Calculated properties

C1 Hf1 W1 Zr1 (space group P-6m2), -2% axial strain in the [0001] direction / TPSS / electronic DOS in a window of about ±0.2 eV centered on the Fermi energy 0.870 states/eV per atom
Nb1 S1 Se1, two-dimensional crystal / PBEsol / electronic DOS in a window of about ±0.2 eV centered on the Fermi energy 0.918 states/eV per atom / average two-dimensional elastic modulus E2D 90.36 N/m
HfTiN (space group Cmmm), -3% uniaxial strain along [010] / r2SCAN+SOC / electronic DOS in a window of about ±0.2 eV centered on the Fermi energy 0.419 states/eV per atom
Cl4 I4 Nb1 Sb1 (space group Pmmm) / vdW-DF-cx / electronic DOS in a window of about ±0.2 eV centered on the Fermi energy 0.304 states/eV per atom
Cd1 Fe1 S2 Sb2 (space group Pm) / PBEsol / electronic DOS in a window of about ±0.2 eV centered on the Fermi energy 0.619 states/eV per atom
Ge1 Ni1 Pt1 Si1 (space group Pmn21), -0.8% axial strain in the [001] direction / PBE / electronic DOS in a window of about ±0.2 eV centered on the Fermi energy 0.265 states/eV per atom
Au1 Ga1 H4 (space group Cmmm) / r2SCAN+rVV10 / electronic DOS in a window of about ±0.2 eV centered on the Fermi energy 0.008 states/eV per atom
Ca1 Hg2 Sb2 (space group I4/mmm) / r²SCAN / electronic DOS in a window of about ±0.2 eV centered on the Fermi energy 0.450 states/eV per atom
Nb1 W1 (space group Cmmm), at the lattice parameters of WMo / r²SCAN / electronic DOS in a window of about ±0.2 eV centered on the Fermi energy 0.531 states/eV per atom / average vF 8.644 10⁵ m/s / G_VRH 103.7 GPa / Hill-averaged Young's modulus 281.4 GPa / Hill-averaged Poisson ratio 0.356 / longitudinal sound speed in the polycrystalline material 5.633 km/s
Nd2 O4 Pd1 (space group I4/mmm) / AM05+U (remark: doubtful) / electronic DOS in a window of about ±0.2 eV centered on the Fermi energy 0.271 states/eV per atom / spin polarization near the Fermi level 6.40 %
Mo1 S2 Ta1 Te2 (space group P-6m2) / PBE+D3(BJ) / electronic DOS in a window of about ±0.2 eV centered on the Fermi energy 0.589 states/eV per atom
Cd1 O2 Sn1 (space group P4/nmm) / rev-vdW-DF2 / electronic DOS in a window of about ±0.2 eV centered on the Fermi energy 0.189 states/eV per atom
ordered Co2Si0.5Ge0.5 (space group P-6m2) / PBE / electronic DOS in a window of about ±0.2 eV centered on the Fermi energy 1.022 states/eV per atom
ordered TiCl1.5I1.5 (space group Amm2) / PBE (remark: doubtful) / electronic DOS in a window of about ±0.2 eV centered on the Fermi energy 0.541 states/eV per atom / spin polarization near the Fermi level 43.51 %
Hf1 N4 Ti2 Zr1 (space group Pmmm) / PBEsol / electronic DOS in a window of about ±0.2 eV centered on the Fermi energy 0.390 states/eV per atom
Ge1 La1 Pt2 Sn1 (space group Pmm2) / LDA / electronic DOS in a window of about ±0.2 eV centered on the Fermi energy 0.554 states/eV per atom